Simulation summary

| Compound | Theory | Remark | Exchange rate per path with a surface atom at 250 °C [s⁻¹] | Exchange rate per path with a surface atom at 400 °C [s⁻¹] |
|---|---|---|---|---|
| lone Zn adatom on a single pseudomorphic Zn layer supported on Cu(100) | transition-state theory on r2SCAN+rVV10 | not checked against measurements; the added element's arrangement is assumed; the prefactor is assumed, and may be tenfold off; only a scale, as the barrier is under 3 kT | 3.7e+11 | 6.2e+11 |